BaCa2Mg2Sn2 (R-3m) by LDA => near-Fermi-level density of states (DOS, window half-width ≈ 0.4 eV) 0.288 states/eV per atom
Sn2Si4C3Ge3 (Pm), neutral silicon-on-tin antisite defect (Si_Sn) (next to 1 C), 24-atom cell by GGA-PBEsol => near-Fermi-level density of states (DOS, window half-width ≈ 0.4 eV) 0.254 states/eV per atom
MgGaVS3Se (Cm) by r²SCAN => mean separation ⟨d⟩ between vanadium and its 4 closest neighbors 2.337 angstrom
YZr2N3(001) surface (I4/mmm), 20.9 Å film by HSE => theoretical band gap 0.00 eV
Pd8Au2Te (C2/m) by GGA-PBEsol => near-Fermi-level density of states (DOS, window half-width ≈ 0.4 eV) 0.911 states/eV per atom, polycrystalline shear modulus in the Voigt-Reuss-Hill approximation 38.87 GPa, Young's modulus E in the Hill approximation 109.0 GPa, Voigt-Reuss-Hill Poisson ratio ν_VRH 0.402, speed of sound (longitudinal, polycrystalline) 4.210 km/s, polycrystalline shear wave velocity 1.704 km/s
V2Ru3In (P4/mmm), neutral vanadium-on-indium antisite defect, 24-atom cell by GGA-PBEsol => near-Fermi-level density of states (DOS, window half-width ≈ 0.4 eV) 1.096 states/eV per atom, spin polarisation of the electronic states near the Fermi level 3.74 %, net μ_spin per cell 0.600 μ_B, largest single-site spin moment (m_max) 0.382 μ_B
TiCu4 (I4/m) by PET-OMAD-S (machine-learned potential) => average volume per atom 12.1 Å³/atom
Fe4NiAl5 (P4/mmm) by GGA-PBEsol => elastic stiffness c13 138.2 GPa, elastic stiffness c33 287.5 GPa, elastic stiffness c44 144.5 GPa, largest single-site spin moment (m_max) 0.773 μ_B, Voigt-Reuss-Hill Poisson ratio ν_VRH 0.258, speed of sound (longitudinal, polycrystalline) 7.427 km/s
strontium arsenide (Sr3As2) (P-3m1) by PET-OMat-S (machine-learned potential) (remark: doubtful: it relaxed to a cell whose proportions differ from the given one's by over 8%) => elastic stiffness c44 26.18 GPa, Voigt-Reuss-Hill Poisson ratio ν_VRH 0.295, speed of sound (longitudinal, polycrystalline) 3.343 km/s, polycrystalline shear wave velocity 1.804 km/s, elastic-constant Debye temperature TD 184.5 K
ZrTiGe (I4/mmm) by PET-OMat-S (machine-learned potential) => elastic stiffness c44 81.34 GPa, Voigt-Reuss-Hill Poisson ratio ν_VRH 0.290
MgGa2SnAs4 (I-42m), thallium dopant on a gallium site (Tl_Ga), 1 in 8 by HSE (remark: doubtful: it includes the strain energy of another functional's geometry) => substitutional energy 1.06 eV
SrAg2InGa (Imm2), neutral strontium monovacancy (V_Sr), 25-atom cell, from the pure elements by GGA-PBEsol => formation energy 3.15 eV
LaSnO(100) surface (P4/nmm), 4.0 Å film by MACE-MPA-0 (machine-learned potential) => surface energy 0.73 J m⁻²
Mg5In6Ga (Immm), Cd substituting for Mg (site 3 of 3), 20% Cd by TM => near-Fermi-level density of states (DOS, window half-width ≈ 0.4 eV) 0.398 states/eV per atom
antimony oxysulfide (Sb2OS2) (Cmc21), (110) face, 11.1 Å film by GGA-PBEsol => IP 5.61 eV
kapellasite (H6Cu3ZnO6Cl2), neutral zinc-on-copper antisite defect (Zn_Cu), 36-atom cell by HSE (remark: doubtful) => theoretical largest energy gap near the Fermi level 3.628 eV
NaAgC2 (P4/mmm) by HSE => theoretical band gap 2.16 eV
ordered AgInS1.5Te0.5 (C2) by HSE => a-axis lattice constant 13.08 angstrom, cell length b 6.010 angstrom, lattice parameter c 6.138 angstrom
ScBi7O4S8 (I4mm) by r2SCAN+D3(BJ) => hole effective mass (harmonic mean over directions) 0.191 m0, E_mix (ref. Bi2OS2 and Sc2OS2, both P4/nmm) -3.925 meV atom⁻¹
Nb8N (P42/mnm), tungsten dopant on a niobium site (W_Nb) (14-fold site), 1 in 32 by HSE => near-Fermi-level density of states (DOS, window half-width ≈ 0.4 eV) 0.646 states/eV per atom
La2Sc2Ge2N(100) surface (I4/mmm), 4.4 Å film by HSE => theoretical band gap 0.00 eV
Ta2NbWCo8 (P3m1), neutral cobalt monovacancy (V_Co) (site 4 of 4), 36-atom cell, from the pure elements by HSE (remark: doubtful: it includes the strain energy of another functional's geometry) => formation energy 1.17 eV
Pb6SSe2Te3 (P1), neutral fluorine interstitial (F_i), 24-atom cell, from the pure elements by HSE (remark: doubtful: it includes the strain energy of another functional's geometry) => formation energy -1.73 eV
Ti4RuPd (P4/mmm), (101) surface, 11.7 Å film by MVS => electron work function 3.30 eV
CaCrF5 (C2/m) by TASK => largest single-site spin moment (m_max) 3.003 μ_B
Ca2Ir4Ga3Al (P-4m2) by HSE => near-Fermi-level density of states (DOS, window half-width ≈ 0.4 eV) 0.296 states/eV per atom
InSiS3 (P-31m) by PET-OMAD-S+D3(BJ) (machine-learned potential) => bulk modulus B 42 GPa
Na3Ba3AsSb2 (P-62m) by DD-r2SCANH => theoretical band gap 1.51 eV
MgLa2Y (C2/m), neutral La vacancy (13-fold site), 32-atom cell by HSE => near-Fermi-level density of states (DOS, window half-width ≈ 0.4 eV) 1.045 states/eV per atom
Ge3Se4(010) surface (C2/m), 5.6 Å film by GGA-PBEsol => surface energy 0.48 J m⁻²
TlCuSe (P4/nmm), two-dimensional (2D) nanosheet, 1 layer by r2SCAN+rVV10 => mean nearest-neighbour (NN) spacing 2.719 angstrom
β-magnesium molybdate, phosphorus dopant on a magnesium site (P_Mg) (site 1 of 2), 25% P by LDA (remark: doubtful: differences from other cells or methods may come from unequal k-meshes, smearings or other settings) => largest single-site spin moment (m_max) 0.297 μ_B